First-principles data

compound  symmetry  system  method  remark  result
gas-phase dissociative ionization e⁻ + ZnEt(OEt) → Zn(OEt) + C2H5⁺ + 2 e⁻  -  -  r2SCAN-D4//ωB97X-D3(BJ)  not checked against measurements  thermochemical threshold at 0 K 11.01 eV
β-Si3N4(0001) functionalized with 6.0 NH2 and 6.0 NH per square nanometer  -  reaction N-SiH2I* + H → N-SiH2* + HI (ligand's removal by a hydrogen atom; following N-H* + SiH2I2 → N-SiH2I* + HI; the grafted Si is bonded to one NH of the surface), 1.50 nm² surface cell  r2SCAN+rVV10  the saddle may be that of another motion  change in outward dipole moment per cell from the initial surface to the transition state 0.15 e Å
a Ge dangling bond (backed by three Ge) near the interface of GeO2 on Ge(001)  -  1.5 Å into the Ge from interface 2, total charge 0, reaction: Ge-H → bare Ge + H in a nearby bond  RPBE  one path at one site in one model; may include a change elsewhere in the stack; the products have a lower arrangement; not checked against measurements  total-energy change from initial to final state 0.92 eV
otherwise clean Si(001)-2×1, with its top three layers of Ge  -  reaction H* + H* → H2(g) (recombinative desorption) at neighbouring atoms of two dimers in one row (Ge-H and Ge-H), surface cell area 2.36 nm²  transition-state theory on rev-vdW-DF2//r2SCAN+rVV10  r2SCAN+rVV10 missed its lab check on barriers; a state with two lone dangling bonds may have a lower, spin-polarized form  log k (base 10, s⁻¹), 400 °C 5.6; log k (base 10, s⁻¹), 600 °C 7.6; log k (base 10, s⁻¹), 800 °C 8.8; log k (base 10, s⁻¹), 1000 °C 9.7
a-TiO2 slab with 4.1 surface OH per nm²  -  MoO2Cl2 adsorbed on a full inhibitor layer of butylphosphonic acid (bound by BuPO3H2 + OH* → PC4H10O3* + H2O; 3.4 per nm²), 1.46 nm² surface unit cell  r2SCAN+rVV10  not checked against measurements; one patch of a glass that a learned potential made  adsorption energy of the intact molecule, negative when bound -0.72 eV
the reaction AlH(CH3)2Br* + TaBr4* → Al(CH3)2Br* + TaHBr4* on Al-terminated Al3Ta(110)  -  -  optB88-vdW//rev-vdW-DF2  the same calculation in rev-vdW-DF2 missed its lab check; close to its periodic image, so may depend on the cell's size; the barrier may be too low, as DFT didn't follow the whole path; a much lower path may exist  Ea relative to separately adsorbed reactants 2.26 eV
Ru at the coincidence interface of Cu(111) with Al-terminated α-Al2O3(0001)  -  substituting on the most open Cu site, one solute atom per 0.72 nm², matched at 13:4 surface cells, rotated by 13.9°, Al2O3 strained by -4.2% and -4.2%  r²SCAN  not checked against measurements; an idealized interface, with no sites tried inside the Al2O3; the cell's two interfaces act on each other across the thin layer  segregation energy relative to a substitutional site in bulk Cu (negative = favorable segregation) 0.02 eV
amorphous Al2O3 on amorphous InGa3Zn2O8  -  Al atom (bonded to 4 O at 1.74 to 1.81 Å; 1.4 Å into the amorphous Al2O3 from the interface) in a stack  HSE06 ΔSCF  atoms' shifts narrowly missed their lab check; one small model of the interface; the frozen core made Al's shifts 12% off in test molecules  ΔEB(Al 2p) referenced to the average line position inside the a-Al2O3 layer -0.11 eV
4H-silicon carbide  P6_3mc  defect pair of F at the C position and a vacancy on the Si sublattice, polytype: 4H, defect charge: -2, total spin: 1/2, Si site: hexagonal, C site: quasi-cubic, approx. defect point group: C1  PBEsol on HSE06 geometries  -  sum of C atomic spin populations 0.90 electrons; sum of F atomic spin populations 0.01 electrons; sum of Si atomic spin populations 0.08 electrons
substitutional tungsten on an titanium site in a-Ti35Al15N50  -  mean of the per-site values  RPBE on r2SCAN geometries  not checked against measurements; a learned potential made the glass  E_f of the substitutional defect relative to bulk W and bulk Ti 2.65 eV
solid Mo(C5H12N2S)(CO)5 (C5H12N2S has SMILES CN(C)C(=S)N(C)C)  -  molecular solid crystallizing in P21/c, primitive cell containing 4 formula units  rev-vdW-DF2  -  density 1.738 g/cc; unique-axis length 10.623 angstrom; wavenumber of the lowest-lying optical phonon at the Brillouin zone center 22 1/cm
bixbyite In2O3  Ia-3  interstitial As, charge +3, no free-carrier scattering, 1e20 defects/cm³  r2SCAN + T-matrix and Boltzmann transport  this method missed its lab check on dopants that give free carriers; the defect's scattering is probably a little low; rough, as an atom is too loosely held to be harmonic  mean phonon-defect scattering rate τ⁻¹ at a frequency of 0.5 THz 12 ns⁻¹; mean phonon-defect scattering rate τ⁻¹ at a frequency of 1 THz 410 ns⁻¹; mean phonon-defect scattering rate τ⁻¹ at a frequency of 1.5 THz 110 ns⁻¹; mean phonon-defect scattering rate τ⁻¹ at a frequency of 2 THz 130 ns⁻¹; mean phonon-defect scattering rate τ⁻¹ at a frequency of 3 THz 150 ns⁻¹; mean phonon-defect scattering rate τ⁻¹ at a frequency of 4 THz 140 ns⁻¹
AlClI adsorbed on the Al/Sc-terminated Al3Sc(111) surface  -  -  RPBE//rev-vdW-DF2  the same calculation in rev-vdW-DF2 missed its lab check  ΔEf [Al(s), HCl(g), HI(g), H2(g) reference] -2.68 eV
the reaction Al(CH3)2I* → Al(CH3)I* + CH3* on Cu(111)  -  -  rev-vdW-DF2  this method puts whole depositions too far uphill; a bond is so stretched that an adsorbate may be little more than its pieces  reaction energy for separately adsorbed reactants and products 0.40 eV
gas-phase reaction Hf(MeCp)F3 → Hf(MeCp)F2 + F  -  -  a collision-limit estimate on CCSD(T)//PBE0-D3(BJ)  not checked against measurements  log10(k∞,max/s⁻¹) at 200 °C -55.3; log10(k∞,max/s⁻¹) at 300 °C -42.7; log10(k∞,max/s⁻¹) at 400 °C -33.8
V(100) substrate with a pseudomorphic Ti coating  -  3 atomic layers thick  r2SCAN+rVV10  the program warned about an electronic state; the slab's magnetism may be an artefact  vacuum level relative to the Fermi level 4.07 eV; d_min between first-ML atoms and substrate V 2.68 angstrom; unsigned Hirshfeld spin moment per atom in the outermost layer 0.86 Bohr magnetons; εd − EF (top layer) 1.13 eV
BH2F* → BHF* + H* on Ru(0001)  -  -  RPBE//rev-vdW-DF2  a reactant or product has no intact minimum  transition-state energy referenced to the vapour-phase reactant -1.54 eV
a-SiO2 slab with 4.1 surface OH per nm²  -  reaction EtOH → OEt* + H* (by O-H scission, opening one of the surface's Si-O bonds; EtOH = ethanol), 1.45 nm² surface unit cell  r2SCAN+rVV10  one patch of a glass that a learned potential made; the slab has a lower form  H–O separation at the saddle point for the bond that forms 1.19 angstrom; O–Si separation at the saddle point for the bond that forms 1.74 angstrom; dTS(O–H) of the bond cleaved in the reaction 1.21 angstrom; dTS(O–Si) of the bond cleaved in the reaction 1.91 angstrom; lower bound on the imaginary frequency of the transition state 976 1/cm
bilayer of WSSe (Se-W-S from the bottom) on MoSSe (S-Mo-Se from the bottom) in AbA BaB stacking  -  stacking sequence read from the bottom up, capital letters denote anions, lattice-matched by strain  HSE06 on r2SCAN+rVV10 geometries  not checked against measurements  Ev(Γ) vs. top-surface vacuum level -6.114 eV; layer 1 contribution to the VBM (layers counted from the bottom) 30 %; layer 2 contribution to the VBM (layers counted from the bottom) 70 %; conduction band edge at K with respect to the vacuum level above the slab -4.352 eV; layer 1 contribution to the CBM (layers counted from the bottom) 100 %; layer 2 contribution to the CBM (layers counted from the bottom) 0.00 %
the gas-phase dissociative electron attachment e⁻ + Ir(O)H2 → Ir(O)H⁻ + H  -  -  CCSD(T)//ωB97X-D3(BJ)  not checked against measurements; some of this molecule's thresholds have a large triples correction  thermochemical threshold at 0 K 0.77 eV
amorphous In-Ga-Zn-O (In:Ga:Zn = 4:2:3)  -  In atom (bonded to 5 O at 2.06 to 2.61 Å), quenched structure 2, no defects  r²SCAN  such values missed their lab check, which had only other elements; a learned potential made the glass; the sign means little, as η is near 1  C_Q(¹¹⁵In) -138 MHz; EFG asymmetry parameter η 0.94
first intermediate in the aqueous cleavage of the Si-O bond of SiF3-OSi(OH)F2 (a cluster model of SiO2) by HF with H3O⁺  -  3 further explicit waters, etchant at 1 mol/L, its parts already together, associative path; at this point: adduct  B3LYP-D4/C-PCM  -  d(Si–O) for the bond to the leaving group 1.657 angstrom
amorphous In-Ga-Zn-O (In:Ga:Zn = 2:1:1)  -  Ga atom (bonded to 4 O; 3.95 Å from the defect) at an O vacancy (charge 0; the missing O was bonded to 2 In and 2 Zn; nearest metals Zn at 1.6 Å, In at 1.9 Å, In at 2.2 Å, Zn at 2.4 Å and In at 3.5 Å)  LAK on r2SCAN geometries  such values missed their lab check; a learned potential made the glass; the sign means little, as η is near 1  ⁷¹Ga C_Q 17.6 MHz
gaseous GaEt3  -  name: triethylgallium (TEGa)  ωB97X-D3(BJ)  -  Hirshfeld atomic charge of Ga 0.50 e; Hirshfeld charge of each ethyl fragment -0.17 e